DFT results

tetragonal magnesium boron nitride (Mg$_3$BN$_3$) [P4/mmm], $\mathrm{Au_{Mg}}$ (5-fold site), 1-in-24 replacement by DFT-HSE06 → calculated largest eigenvalue gap in the neighborhood of the Fermi level 1.149 eV, calculated gap between the highest occupied and lowest unoccupied levels 0.000 eV, largest atomic spin magnetic moment 0.195 Bohr magnetons
orthorhombic La$_3$Zn$_2$CdGa$_9$ [F222] by DFT-r2SCAN → electronic DOS in a window of about ±0.4 eV centered on the Fermi energy 0.276 states/eV per atom, ΔH$_{mix}$ relative to LaZnGa$_3$ (I-4m2) and LaCdGa$_3$ (I-4m2) 0.884 meV atom⁻¹
Mo4RuRh7Co4 [Fmm2] by DFT-PBEsol → volume 13 Å³ per atom
cubic IrRhZnSi [F-43m], $\mathrm{Si_{Ir}}^{×}$, 64 atoms per supercell by DFT-PBEsol → electronic DOS in a window of about ±0.4 eV centered on the Fermi energy 0.444 states/eV per atom
tetragonal Ni$_7$PtSi$_4$ [I-42m] by PET-OMat-S (machine-learned potential) → θ$_D$ from elastic constants 357.1 K
monoclinic SrYCuS$_3$ [P2$_1$/m] by SevenNet-l3i5 (machine-learned potential) → softest optical mode frequency at q = 0 (negative if unstable) 57.59 1/cm
orthorhombic cerium sulfide iodide (CeSI) [Pbca], (001) surface plane, thickness t = 3.7 Å by DFT-PBEsol → net magnetic moment μ 0.3 μB/atom
In2Al2PSb3 [Cm] by DFT-r2SCAN → E$_{form}$ -0.3 eV atom⁻¹
orthorhombic LaYPt$_2$ [Amm2] by r²SCAN-L → electronic DOS in a window of about ±0.2 eV centered on the Fermi energy 0.687 states/eV per atom, avg. Fermi velocity v$_F$ 4.651 10⁵ m/s
VSn4S3Se7 [P3m1], Bi substituting for Sn (site 2 of 4), 1 in 12 by rVV10 (remark: doubtful: the cells may differ in a second way, such as a distortion that only some of them made, so their differences needn't come from the stated change) → total spin magnetic moment of the cell 3.393 Bohr magnetons
vacancy-ordered double perovskite cesium tellurium bromide [Fm-3m], $\mathrm{S_{Br}}$, 1-in-24 replacement by PBEsol+D3 → substitutional energy 2.4 eV
tetragonal FeCoPd$_2$(100) slab [I4/mmm], thickness t = 7.5 Å by PBEsol+DMFT → maximum dynamically screened moment of a d shell in the paramagnetic state 2.946 Bohr magnetons, max. instantaneous d moment 3.040 Bohr magnetons
Pd2AuSn4 [R-3m] by optPBE-vdW → electronic DOS in a window of about ±0.2 eV centered on the Fermi energy 0.350 states/eV per atom
WMn2 [P63/mmc] by DFT-r2SCAN → electronic DOS in a window of about ±0.4 eV centered on the Fermi energy 1.216 states/eV per atom
NbMo2Pt [Ama2] by DFT-PBEsol → bulk modulus B 262 GPa
rhombohedral Pd$_2$AuBi$_4$(10-11) slab [R-3m], thickness t = 11.8 Å by DFT-HSE06 (remark: doubtful: it includes the strain energy of another functional's geometry) → γ$_{surf}$ 0.5 J m⁻²
cubic CeRu4P12 [Im-3, cubic], neutral antisite phosphorus on the ruthenium sublattice (PRu), supercell size: 34 atoms by DFT-PBEsol → average outward movement of the atoms coordinating the defect site 0.080 angstrom, greatest distance moved by any host atom 0.126 angstrom
rhombohedral InAlPSb(11-20) slab [R3m], thickness t = 4.2 Å by DFT-r2SCAN → electron affinity χ 3.6 eV
monoclinic Cd$_3$ZnS$_3$Te(010) slab [Cm], thickness t = 8.3 Å by HISS → calculated E$_{gap}$ 3.1 eV
tetragonal BaPd$_2$Au$_4$ [I4/mmm], $\mathrm{Au_{Ba}}^{×}$, supercell size: 28 atoms, reference: pure elements by DFT-PBEsol (remark: doubtful: two programs disagree under PBEsol) → energy of formation 3.4 eV
tetragonal Hf$_5$Fe$_4$Cu(101) slab [P4/mmm], thickness t = 9.1 Å by HISS → calculated E$_{gap}$ 0.0 eV
tetragonal TiCu$_8$(110) slab [I4/mmm], thickness t = 10.9 Å by DFT (LDA) → electronic DOS in a window of about ±0.2 eV centered on the Fermi energy 0.766 states/eV per atom
tetragonal Be$_3$ZnO$_4$ [I-42m], $\mathrm{Hg_{Zn}}$, 1-in-4 replacement by DFT-r2SCAN → unit-cell parameter a 4.081 angstrom, lattice constant c 7.870 angstrom, doped-site bond distance d$_{avg}$, averaged over the 4 nearest neighbours 2.109 angstrom, ΔV/V (per-atom volumes) 3.403 %
monoclinic In$_3$AsS$_3$(010) slab [Cm], thickness t = 8.1 Å by DFT-HSE06 → calculated E$_{gap}$ 2.4 eV
Ba2Pd2SeS3 [Pm] by DFT-PBEsol → volume 25 Å³ per atom
monoclinic ScNbFeSi$_2$ [C2/m] by r²SCAN+rVV10 → E$_{form}$ -0.6 eV atom⁻¹
rhombohedral Ac$_2$SH$_4$ [R-3m] by DFT-r2SCAN → unit-cell parameter a 4.199 angstrom, lattice constant c 22.91 angstrom
cubic CsKSiH$_6$(110) slab [F-43m], thickness t = 8.6 Å by MS-B86bl → electron affinity χ 1.5 eV
tetragonal Sr$_2$Pt$_4$CuAl$_3$ [P-4m2], $\mathrm{Al_{Pt}}^{×}$ (site 2 of 3), supercell size: 30 atoms, reference: pure elements by MS0 (remark: doubtful: it includes the strain energy of another functional's geometry) → energy of formation 1.7 eV
Nb2Mo [I4/mmm], (001) surface, 14.6 Å film by DFT-r2SCAN → work function Φ 3.8 eV
tetragonal HfPd$_2$Au(110) slab [P4/mmm], thickness t = 7.3 Å by HSE12s → calculated E$_{gap}$ 0.0 eV
ordered Sb2Se0.5S0.5Te2 [Pm] by DFT (LDA) (remark: doubtful: it includes the strain energy of another functional's geometry) → ΔH$_{mix}$ relative to Sb$_2$SeTe$_2$ (P2/m) and Sb$_2$STe$_2$ (P2/m) -0.225 meV atom⁻¹